Computed values

B2 PdCu (Pm-3m) / DFT (r2SCAN) / bulk modulus B_0: 174 GPa